First-principles data

formula  space group  system  theory  remark  highest phonon wavenumber at q = 0 (without LO–TO splitting) [cm-1]
Al₃B₂P₃As₂  #160  biaxially strained by +1.5% in the (0001) plane  HSE06 hybrid DFT  without LO-TO splitting  758